Calculated properties

Crystal, Symmetry, Theory, Result
bazirite (barium zirconium silicate), -, DFT-r2SCAN, "single-axis rms displacement u_rms (Ba, 0 K) 0.042 Å; single-axis rms displacement u_rms (Zr, 0 K) 0.034 Å; single-axis rms displacement u_rms (Si, 0 K) 0.041 Å; single-axis rms displacement u_rms (O, 0 K) 0.059 Å"
Ga₆Mn₅, No. 12, DFT-r2SCAN, "single-axis rms displacement u_rms (Mn, 0 K) 0.044 Å; single-axis rms displacement u_rms (Ga, 0 K) 0.043 Å"
ordered Ge₀.₅Si₀.₅, No. 164, DFT-r2SCAN, "single-axis rms displacement u_rms (Ge, 0 K) 0.040 Å; single-axis rms displacement u_rms (Si, 0 K) 0.049 Å"
NiAgF₃, No. 62, r2SCAN+U, "single-axis rms displacement u_rms (Ag, 0 K) 0.047 Å; single-axis rms displacement u_rms (Ni, 0 K) 0.040 Å; single-axis rms displacement u_rms (F, 0 K) 0.066 Å"
SnPtSe₄, No. 10, r2SCAN+rVV10, "single-axis rms displacement u_rms (Pt, 0 K) 0.029 Å; single-axis rms displacement u_rms (Sn, 0 K) 0.038 Å; single-axis rms displacement u_rms (Se, 0 K) 0.040 Å"
MgCu2-type SrAl2, Fd-3m, DFT-r2SCAN, "single-axis rms displacement u_rms (Sr, 0 K) 0.042 Å; single-axis rms displacement u_rms (Al, 0 K) 0.059 Å"
Ti₂ScN₃, No. 71, DFT-r2SCAN, "single-axis rms displacement u_rms (Sc, 0 K) 0.037 Å; single-axis rms displacement u_rms (Ti, 0 K) 0.039 Å; single-axis rms displacement u_rms (N, 0 K) 0.049 Å"
vysotskite (palladium sulfide), No. 84, DFT-r2SCAN, "single-axis rms displacement u_rms (Pd, 0 K) 0.036 Å; single-axis rms displacement u_rms (S, 0 K) 0.045 Å"